Computed values

crystal, symmetry, case, theory, result
orthorhombic Mo₂IrAg₂Pt₃, Pmm2, "-3% uniaxial deformation along [001], cell otherwise fixed", HSE06 hybrid DFT, "density of states within about 0.2 eV of the Fermi level 0.653 states/eV per atom; energy relative to the unstrained cell 16.96 meV/atom; uniaxial stress, positive in tension -12.34 GPa"
monoclinic Ga₅AlN₃P₃, Cm, -, PET-MAD-S 1.6 (machine-learned potential), bulk modulus 120 GPa
CaPtPd2, P4/mmm, -, GGA-PBEsol, formation energy -0.50 eV/atom
NiTa2H12, P-1, -, rVV10, elastic Debye temperature 438.2 K